First-principles data

Calculations on InBP2 in P3m1 with PBEsol yield a mean atomic volume of 18 Å³ per atom.